{"formula": "amorphous phase of In-Ga-Zn-O with 3:2:1 cation stoichiometry", "case": "O atom (bonded to 2 In and 1 Ga; 2.74 Å from the defect) at an O vacancy holding one H (charge -1; as H on metal; the missing O was bonded to 2 In and 2 Ga; nearest metals Ga at 1.7 Å, Ga at 1.9 Å, In at 2.9 Å, In at 3.4 Å and In at 3.4 Å)", "xc": "HSE06 on r²SCAN geometries", "remark": "such values missed their lab check; a learned potential made the glass; it may ionize in a larger cell; metals trap two of the electrons, and in HSE06 such forms are almost never as stable as charge +1; includes a lasting rearrangement of the glass", "¹⁷O C_Q [MHz]": 5.81}
{"formula": "a Ga vacancy near the interface of pseudomorphic Al0.25Ga0.75N on GaN(0001)", "case": "3.6 Å into the GaN from interface 1, the Ga face, (0001), of GaN against Al0.25Ga0.75N, at a site bonded to 4 N", "xc": "HSE06", "remark": "one site in one model; this method missed its lab check", "defect transition level (0/-1) above EV of GaN [eV]": 1.39, "E_CBM(GaN) − ε(0/-1) [eV]": 1.82, "defect transition level (0/-1) above EV of Al0.25Ga0.75N [eV]": 1.64, "E_CBM(Al0.25Ga0.75N) − ε(0/-1) [eV]": 2.08, "defect transition level (-1/-2) above EV of GaN [eV]": 1.81, "E_CBM(GaN) − ε(-1/-2) [eV]": 1.40}
{"formula": "Pt(CH2)(CH3)(CO)2* fragmentation step giving Pt(CH3)(CO)2* + CH2* on an Pt(111) slab", "xc": "harmonic transition-state theory on r²SCAN+rVV10//rev-vdW-DF2", "remark": "the same calculation in rev-vdW-DF2 missed its lab check on barriers; a bond is so stretched that an adsorbate may be little more than its pieces; a ligand is bound by another atom than usual; the barrier may be far too high, as the path may not begin at the reactant's lowest pose", "lg(k_fwd/s⁻¹) at 200 °C": 5.2, "lg(k_fwd/s⁻¹) at 300 °C": 6.7, "lg(k_fwd/s⁻¹) at 400 °C": 7.7}
{"formula": "reaction Ti(N(CH3)2)2Cl2* + H* → Ti(N(CH3)2)Cl2* + HN(CH3)2* on Al-terminated Al3Ti(110) precovered with 17.1 H per nm²", "case": "1.4 nm² of surface per periodic cell", "xc": "harmonic transition-state theory on RPBE//rev-vdW-DF2", "remark": "the layer rearranges into a higher form than its reference, and a lower one may exist; the surface itself rearranges; the search may have missed a lower arrangement of the layer; may be too fast, as any rise to the separated fragments isn't counted", "log10(kf/s⁻¹) at 200 °C, per site at unit coverages": -6.0, "log10(kf/s⁻¹) at 300 °C, per site at unit coverages": -2.7, "log10(kf/s⁻¹) at 400 °C, per site at unit coverages": -0.4}
{"formula": "rutile GeO2 (P42/mnm) with a 6.25% Sb fraction on the Ge sublattice (2.2×10²¹ cm⁻³)", "case": "periodic neutral impurities, r2SCAN lattice of the undoped host, spin-orbit coupling neglected", "xc": "LAK on r²SCAN geometries", "remark": "the same calculation in HSE06 missed its lab check", "computed energy gap change of the dopant-free host with an equal number of excess electrons in a homogeneous neutralizing background [eV]": 0.006, "shift of the absorption edge to higher energy in the dopant-free host with the same number of extra electrons in jellium [eV]": 1.858, "electron optical effective mass (undoped host, same electron concentration, jellium background) [m0]": 0.551, "unscreened plasma frequency of the undoped host with the same number of electrons in a jellium background [eV]": 2.37}
{"formula": "wolfram", "sg": "Im-3m", "case": "interstitial-interstitial C–O complex, supercell with 108 lattice sites", "xc": "r2SCAN", "remark": "not checked against measurements; the interaction reaches far, so further shells and periodic images may matter", "binding energy of the lowest-energy configuration found (positive = attractive) [eV]": 0.615}
{"formula": "monoclinic ZrO2(-111), hydroxylated with 2.3 nm⁻² terminal OH, 2.3 nm⁻² bridging OH and 2.3 nm⁻² H2O", "case": "reaction O-H* + Zr(NMe2)4 → O-Zr(NMe2)3* + HNMe2 (first ligand exchange), cell cross-section 1.33 nm² parallel to the surface", "xc": "r²SCAN+rVV10", "remark": "this method missed its lab check on barriers; a barrierless path may exist; a lower path may exist; includes a rearrangement after desorption; other bonds change too", "overall kinetic barrier for reaction and desorption (largest cumulative climb between any state and a later one) [eV]": 0.01}
{"formula": "HCN on the Si-terminated (10-12) surface of NbSi2 precovered with 3.9 Cl/nm²", "case": "1.53 nm² of surface per periodic cell", "xc": "r²SCAN+rVV10//rev-vdW-DF2", "remark": "the same calculation in rev-vdW-DF2 missed its lab check on clean surfaces", "energy of adsorption (negative = exothermic) [eV]": -2.24, "change in adsorption energy relative to the clean surface (positive = weaker binding) [eV]": 0.06}
{"formula": "N substituting for Si near the interface between SiO2 and Si(001)", "case": "1.5 Å into the Si from interface 2, at a site bonded to 2 O + 2 Si, Fermi level at the VBM of Si, against N2 molecules and Si", "xc": "r2SCAN", "remark": "one site in one model; includes a wider rearrangement of the stack; its rebonding leaves an atom further out short of a bond; not checked against measurements", "defect formation energy in charge state +1 [eV]": 2.27, "defect formation energy in charge state 0 [eV]": 2.02}
{"formula": "α-quartz silicon(IV) oxide", "case": "Cu–Hf complex (Cu_i–Hf_Si), charge 0, spin 1/2, about C1 symmetry, nucleus: O with 1 Si at 1.59 Å and 1 Hf at 1.93 Å, 4.04 Å from the atom with the most spin", "xc": "HSE06", "remark": "this charge is never the stable one", "integrated p spin density inside the atomic PAW sphere [electrons]": 0.002}
{"formula": "amorphous In-Ga-Zn oxide (In:Ga:Zn = 1:3:6)", "case": "Ga atom (bonded to 4 O; 3.86 Å from the defect) at an O vacancy holding one H (charge +1; as H on metal; the missing O was bonded to 4 Zn; nearest metals Zn at 2.0 Å, Zn at 2.0 Å, Zn at 2.9 Å, Zn at 2.9 Å and Zn at 3.3 Å)", "xc": "r2SCAN", "remark": "not checked against measurements; a learned potential made the glass; without the cell's charged background, about 0.2 eV higher per unit of positive charge; with the core hole its sign may differ", "Ga 1s XPS binding energy shift (initial-state approximation) referenced to the mean of all Ga sites in the defect-free film [eV]": -0.08, "defect-induced initial-state shift in the Ga 1s binding energy of the same atom [eV]": 0.05}
{"formula": "outward diffusion of O at the Cu(111) surface", "case": "the most weakly bound atom of an adsorbed layer of 5.9 O atoms/nm² (3 per cell), with the others left on the surface, from its most stable site 2.15 to 4.3 Å deep to that up to 2.15 Å deep", "xc": "rev-vdW-DF2 + harmonic transition-state theory", "remark": "not checked against measurements; metastable, as a structure with another adatom moved lies lower; a lower minimum on the inner side makes the barrier from there higher; the saddle leads to a state with another adatom moved", "log₁₀[k(200 °C)/s⁻¹]": 7.6, "log₁₀[k(300 °C)/s⁻¹]": 8.5, "log₁₀[k(400 °C)/s⁻¹]": 9.1}
{"formula": "amorphous In-Zn-O with In:Zn = 5:1", "case": "O atom (neighbours Zn at 1.89 Å (which has 4 O), In at 2.07 Å (5 O), In at 2.14 Å (5 O), In at 2.34 Å (4 O); 2.79 Å from the defect) at an O vacancy (charge 0; the missing O was bonded to 3 In; nearest metals In at 1.5 Å, In at 1.9 Å, In at 2.7 Å, In at 2.8 Å and Zn at 2.9 Å), 1 eV line broadening, absolute energy scale set by the measured peak of ZnO", "xc": "r²SCAN with a full core hole", "remark": "not checked against measurements; a learned potential made the glass", "O K-edge absorption cross section at the 1st of 2 peaks [Mb]": 1.02, "cross section at the 2nd of 2 maxima in the O K-edge NEXAFS [Mb]": 0.68}
{"formula": "transition state of the gas-phase abstraction Ti(CH3CH(CH3)O)4 + H → Ti(CH3CH(CH2)O)(CH3CH(CH3)O)3 + H2", "case": "doublet pathway", "xc": "ωB97X-D3(BJ)", "imaginary-mode wavenumber (magnitude) [cm^-1]": 1304, "sum of Hirshfeld atomic charges Σq over the fragment from reactant 1 [e]": 0.01, "net spin population on the first reactant fragment": 0.65}
{"formula": "zinc-blende SiGe", "sg": "F-43m", "case": "Si-site Ir (Ir_Si), an ordered alloy, charge 0, spin 1/2, about C3v symmetry, nucleus: Si with 4 Ge at 2.40 Å, 7.78 Å from the atom with the most spin, mean of 3 alike", "xc": "PBEsol on HSE06 geometries", "spin density integrated over the atom's Voronoi cell [electrons]": 0.012}
{"formula": "antipolar Pbca-Hf0.5Zr0.5O2 with 3.12% of the host cations replaced by calcium and 6.25% by tantalum", "case": "no applied stress, one SQS realization with cell contents Zr15Hf14Ta2CaO64", "xc": "r²SCAN+rVV10", "average effective coordination number of Ca": 6.8, "average bond length lav of Ca [Å]": 2.300, "average effective coordination number of O": 3.4, "average bond length lav of O [Å]": 2.133}
{"formula": "hexagonal cadmium monosulfide", "case": "Au at an interstitial site (Au_i), μi = μi(pure element) for every species", "xc": "HSE06", "remark": "a lower state may be missing; not checked against measurements", "energy of defect formation with the Fermi level at the gap centre [eV]": 1.17, "defect charge state q (EF at midgap) [e]": 1, "formation energy E_f of the defect with charge +1 for a Fermi level at the top of the valence band [eV]": 0.06}
{"formula": "adsorbed Na monomer on fully H-capped Si(111) (one H per topmost Si)", "xc": "HSE06//r²SCAN+rVV10", "remark": "the same calculation in r2SCAN+rVV10 missed its lab check on barriers; the program warned about an electronic state", "hopping diffusion barrier E_hop along the lowest-barrier direction [eV]": 0.169}
{"formula": "hafnium zirconate", "sg": "Pc", "case": "H–vacancy complex (H_i–Vac_O), at an O site coordinated by 2 Hf and 1 Zr (mean distance 2.11 Å), magnetic moment 0 μB in charge state +3 and 1 μB in charge state +2", "xc": "r2SCAN", "remark": "one charge is never the lowest (negative U); the pair isn't bound at some charges; such values missed their lab check", "reorganisation energy λ for q = +3, starting at the q = +2 equilibrium geometry [eV]": 1.13, "S (q = +3, from the q = +2 geometry)": 38, "effective phonon energy ħΩ in charge state +3, along the +3/+2 configuration coordinate [meV]": 24, "reorganisation energy λ for q = +2, starting at the q = +3 equilibrium geometry [eV]": 1.07, "S (q = +2, from the q = +3 geometry)": 36, "effective phonon energy ħΩ in charge state +2, along the +3/+2 configuration coordinate [meV]": 24}
{"formula": "bixbyite diindium trioxide", "case": "In-site Re (Re_In), In site in a shell of 6 O, mean radius 2.19 Å, charge states +3 and +2 with net moments of 1 μB and 2 μB respectively", "xc": "HSE06 + one-dimensional multiphonon theory", "remark": "such values missed their lab check badly, and real capture can be far faster", "direct MPE electron capture cross section at 300 K (initial charge +3) [cm²]": 3.4e-14, "direct MPE electron capture cross section at 150 K (initial charge +3) [cm²]": 7.9e-14, "direct MPE electron capture cross section at 450 K (initial charge +3) [cm²]": 2e-14, "nonradiative electron capture coefficient at 300 K, direct multiphonon emission, for a center initially in charge state +3 [cm³/s]": 8.6e-07, "local Arrhenius activation energy of the electron-capture cross-section σn at about 300 K, trap charge +3 before capture [eV]": -0.03}
{"formula": "Ta2O5 (amorphous)", "case": "reaction Ta-O + H2S → Ta-SH + H-O of one molecule with one Ta-O bond, attack on the Ta of an TaO5 unit at one 2.01 Å bond chosen for a low saddle point, leaving O shared by 3 Ta at 100° and 141° to that bond", "xc": "PBE0-D3(BJ) on r²SCAN+rVV10 geometries", "remark": "a learned potential made the glass", "computed supercell bandgap at the Γ point prior to insertion of the molecule [eV]": 5.52, "computed Eg (supercell, Γ, pre-reaction complex) [eV]": 4.74}
{"formula": "hydroxylated β-Ga2O3(010) at a terminal OH coverage of 5.8 nm⁻² and a bridging OH coverage of 5.8 nm⁻²", "case": "surface Ga atom (bonded to 5 O, and to Cl of the adsorbate; 1.8 Å below the adsorbate-free surface's top heavy atom) beside the adsorbed product of the step O-H* + AlCl3 → O-AlCl2* + HCl, surface coverage 0.73 nm⁻²", "xc": "HSE06 ΔSCF on r²SCAN+rVV10 geometries", "remark": "its lab check passed, but had no case like this; its calibration, in a metal, may not carry over; the product may have lower forms", "EB(Ga 2p3/2) (adsorbate-free surface E_vac = 0, calibrated to one experimental line) [eV]": 1122.73}
{"formula": "surface reaction AlI3(ads) → AlI2(ads) + I(ads) on IrAl(110) (Al/Ir termination, Al precoverage 3.9 nm⁻²)", "case": "1.02 nm² of surface per periodic cell", "xc": "harmonic transition-state theory on rev-vdW-DF2", "remark": "this method missed its lab check on clean surfaces' barriers; may be too fast, as any rise to the separated fragments isn't counted", "log10 of the probability of reaction per surface impingement from the gas at 300 °C": 0.0}
{"formula": "bare α-Al2O3(0001) slab", "case": "band of the Al-O stretch of O bonded to Al and Hf (one mode per cell) at the reacting site after the step HfCl3* → HfCl2* + Cl* (earlier: HfCl4 dissociates at its bond to Cl), cell covering 1.4 square nanometres", "xc": "rev-vdW-DF2", "remark": "not checked against measurements; other bonds also changed, which the equation doesn't show; the product may have lower forms; less sure, as it couples to atoms that were held", "IR intensity per cell with the field normal to the surface [km/mol]": 62}
{"formula": "gas-phase loss of THF from W(CO)5(thf)", "case": "thf: tetrahydrofuran", "xc": "ωB97M-V//ωB97X-D3(BJ)", "remark": "not checked against measurements", "BDE(0 K) [eV]": 1.27}
{"formula": "normal Si–Si bond plus one extra S atom near the interface of SiO2 with Si0.75Ge0.25(001) pseudomorphically strained to Si", "case": "distance from interface 1 into the Si0.75Ge0.25: 1.6 Å", "xc": "r2SCAN", "remark": "one site in one model; not checked against measurements", "passivation reaction energy (negative if exothermic) exchanging atoms with orthorhombic S8 (Fermi level at mid-gap of Si0.75Ge0.25) [eV]": -0.69, "passivation reaction energy (negative if exothermic) from H2S, releasing H2 (Fermi level at mid-gap of Si0.75Ge0.25) [eV]": -0.41}
{"formula": "the aqueous equilibrium [Si(C2O4)2(OH)2]²⁻ + C2H2O4 ⇌ [Si(C2O4)3]²⁻ + 2 H2O", "case": "ligand, in any protonation state: oxalate", "xc": "LC-ωPBE-D3(BJ)/SMD//B3LYP-D4 with no outer waters", "remark": "not checked against measurements, and ωB97M-V/SMD's mean absolute error on binding constants is 9.3 log units", "log K at 25 °C": 11.1}
{"formula": "LiF(100)", "case": "ligand transfer F* + AlCl3 → Cl* + AlFCl2, which hands Cl to a top Li atom (originally bonded to 5 F), 1.18 nm² cell", "xc": "HSE06-D3(BJ)//r²SCAN+rVV10", "remark": "not checked against measurements", "adsorption energy before reaction (negative if bound) [eV]": -2.12, "E_rxn, isolated reactants to isolated products [eV]": -0.06, "reaction energy from the separated reactants to the adsorbed products, before desorption [eV]": -2.06, "ΔE_des of the gaseous product [eV]": 2.00}
{"formula": "Pd", "sg": "Fm-3m", "case": "interstitial F, most stable site, F next to 4 Pd, F taken from F2 gas", "xc": "RPBE on rescaled r²SCAN geometries", "remark": "not checked against measurements; run without spin, though r2SCAN would give the crystal moments", "heat of solution without zero-point correction [eV]": 1.35, "ZPE-corrected solution energy (ZPE from r2SCAN) [eV]": 1.38}
{"formula": "thermal ALD of ZrAl3 on Al-terminated D023-ZrAl3(110) from Zr(N(CH3)2)3Cp, then AlI3, then H2", "case": "doses: 10 Pa for 2 s then 100 Pa for 10 s then 100 Pa for 10 s, with 5 s purges", "xc": "a mean-field microkinetic model on optB88-vdW//rev-vdW-DF2 (worse than guessing on published processes)", "remark": "this model missed its lab check; the model has no sink for the precursor's carbon, so any that stays limits growth; saturation is unsure, as dense layers rebuild the surface; no growth of ZrAl3, with solid ZrC favoured; that may be false, as this functional puts deposition too far uphill", "net Al GPC at 100 °C [atoms/nm²]": -0.015, "net Zr GPC at 100 °C [atoms/nm²]": 0.00, "net Al GPC at 200 °C [atoms/nm²]": -0.013, "net Zr GPC at 200 °C [atoms/nm²]": -0.0053}
{"formula": "Al2SbAs", "sg": "P-4m2", "case": "Al-site P (P_Al), ordered structure, atoms exchanged with the bulk elements", "xc": "rev-vdW-DF2 with HSE06 band edges", "remark": "not checked against measurements", "energy of defect formation with the Fermi level at the gap centre [eV]": 2.06, "defect charge state q (EF at midgap) [e]": 0.00}
{"formula": "single Mg atom adsorbed on a suspended 2H-MoTe2 monolayer", "xc": "HSE06", "remark": "may be a broken-symmetry spin state; such sites, shapes and spins missed their lab check", "N_↑ − N_↓ (q = -1) [μB]": 1}